Calculated properties

[PBE+D3(BJ)] monoclinic B7 In1 N6 P2 [Cm], pressurized to 1.5 GPa: volume per atom = 10.5 A^3/atom
[GFN1-xTB (tight binding)] monoclinic ordered ZrSe1.5S0.5 [Cm], biaxial ε∥ = -0.5%, (100) plane (remark: doubtful: it relaxed to a cell whose proportions differ from the given one's by over 8%): volume per atom = 23.6 A^3/atom